DFT results

| Compound | Symmetry | Case | Method | Remark | E_f [eV] |
|---|---|---|---|---|---|
| cobalt chloride (CoCl2) | - | neutral Co monovacancy (V_Co) in a sheet, supercell of 36 atoms, under chlorine-rich conditions | PBE | - | -0.57 |
| MgZn5O6 | R3, No. 146 | neutral Zn monovacancy (V_Zn) (site 2 of 3), 24-atom cell, chemical potentials of the pure elements | PBEsol | - | 5.61 |
| AuMn | Pm-3m, No. 221 | neutral Mn monovacancy (V_Mn), supercell of 32 atoms, under manganese-rich conditions | PBEsol | - | 0.85 |
| germanium diselenide (GeSe2) | I-42d, No. 122 | neutral interstitial O atom (O_i), supercell of 24 atoms, under germanium-rich conditions | LDA | doubtful: it relaxed to a cell whose proportions differ from the given one's by over 8% | -0.87 |
| Nb3WSi8 | Immm | neutral Nb vacancy (site 1 of 2), 36-atom cell, from the pure elements | RPBE | doubtful: it includes the strain energy of another functional's geometry | 4.27 |
| TbYGa4 | P6/mmm, No. 191 | neutral Y-on-Tb antisite (Y_Tb), 24-atom cell, chemical potentials of the pure elements | PBEsol | - | -0.14 |
| Ti2Ta2NbVC6 | Amm2 | neutral C vacancy (site 2 of 6), 24-atom cell, from the pure elements | PET-OMat-S (machine-learned potential) | - | 0.01 |
| TiNbCN | P4/mmm, No. 123 | neutral Nb monovacancy (V_Nb), 32-atom cell, chemical potentials of the pure elements | PET-OMat-S (machine-learned potential) | - | 3.79 |
| Nb4CN3 | Cm, No. 8 | neutral Nb monovacancy (V_Nb) (next to 1 C and 5 N), 24-atom cell, chemical potentials of the pure elements | RPBE | doubtful: it includes the strain energy of another functional's geometry | 3.17 |
| HZO (HfZrO4) | Pc, No. 7 | neutral O monovacancy (V_O) (site 2 of 4), 24-atom cell, chemical potentials of the pure elements | PBEsol | doubtful: it includes the strain energy of another functional's geometry | 6.39 |
| open-framework silicon (Si24) | - | neutral single vacancy (V_Si) (site 2 of 3), 60-atom cell, chemical potentials of the pure elements | PBEsol | - | 3.61 |
| fcc silver | - | neutral interstitial C atom (C_i), 27-atom cell, chemical potentials of the pure elements | r2SCAN+D4 | doubtful: it includes the strain energy of another functional's geometry | 3.86 |
| NbVC | P3m1, No. 156 | neutral interstitial B atom (B_i), 27-atom cell, chemical potentials of the pure elements | PET-MAD-S 1.6 (machine-learned potential) | - | -0.77 |
| cubic cadmium sulfide | F-43m, No. 216 | neutral interstitial H atom (H_i), supercell of 32 atoms, under sulfur-rich conditions | PBE | doubtful: it includes the strain energy of another functional's geometry | 2.01 |
| Mg3La3TlGa2 | P3, No. 143 | neutral La-on-Mg antisite (La_Mg), 27-atom cell, chemical potentials of the pure elements | LDA | doubtful: it includes the strain energy of another functional's geometry | 0.66 |
| KZnLaH6 | P3m1, No. 156 | neutral Zn monovacancy (V_Zn), 54-atom cell, chemical potentials of the pure elements | PBE | doubtful: it includes the strain energy of another functional's geometry | 3.15 |